Computed values

compound & case & method & remark & result \\
\hline
a-In-Zn-O (cation ratio In:Zn = 5:1) & In atom (bonded to 6 O at 2.18 to 2.29 Å), quenched sample no. 4, free of defects & HSE06 on r²SCAN geometries & such values missed their lab check, which had only other elements; a learned potential made the glass & ¹¹⁵In quadrupole coupling C_Q (eQV_zz/h) -109 MHz \\
a-In-Ga-O (cation ratio In:Ga = 2:1) & In atom (neighbours O at 2.14, 2.14, 2.15, 2.17, 2.21 and 2.44 Å; nearest metal Ga at 3.18 Å; 2.62 Å from the defect) at interstitial H (charge +1; as a hydroxyl; nearest metals In at 2.5 Å, In at 2.6 Å, In at 2.8 Å, Ga at 2.8 Å and In at 3.1 Å) & LAK on r²SCAN geometries & such values missed their lab check, which had only other elements; a learned potential made the glass & ¹¹⁵In quadrupole coupling C_Q (eQV_zz/h) 131 MHz; η (EFG) 0.35 \\
a-In-Ga-O (cation ratio In:Ga = 1:1) & In atom (bonded to 4 O and 1 H; to 5 O without the defect; 1.91 Å from the defect) at an O vacancy holding one H (charge -1; as H on metal; the missing O was bonded to 1 In and 3 Ga; nearest metals In at 1.5 Å, Ga at 1.7 Å, Ga at 2.1 Å, Ga at 2.7 Å and Ga at 3.0 Å) & HSE06 on r²SCAN geometries & such values missed their lab check, which had only other elements; a learned potential made the glass; metals trap two of the electrons, and in HSE06 such forms are almost never as stable as charge +1; includes a lasting rearrangement of the glass & ¹¹⁵In quadrupole coupling C_Q (eQV_zz/h) 285 MHz \\
In-Ga-Zn oxide (amorphous, 3:2:1 metal atomic ratio) & In atom (bonded to 5 O and 1 H; to 6 O without the defect; 2.24 Å from the defect) at an O vacancy holding one H (charge +1; as H on metal; the missing O was bonded to 4 In; nearest metals In at 2.0 Å, In at 2.2 Å, In at 2.2 Å, In at 2.3 Å and Ga at 3.3 Å) & r2SCAN & such values missed their lab check, which had only other elements; a learned potential made the glass & ¹¹⁵In quadrupole coupling C_Q (eQV_zz/h) 334 MHz; η (EFG) 0.73 \\
amorphous In-Zn oxide (In:Zn = 2:1) & In atom (bonded to 5 O; 2.91 Å from the defect) at interstitial H (charge +1; as a hydroxyl; nearest metals In at 2.7 Å, In at 2.8 Å, Zn at 2.8 Å, In at 2.9 Å and In at 3.1 Å) & HSE06 on r²SCAN geometries & such values missed their lab check, which had only other elements; a learned potential made the glass & ¹¹⁵In quadrupole coupling C_Q (eQV_zz/h) 207 MHz \\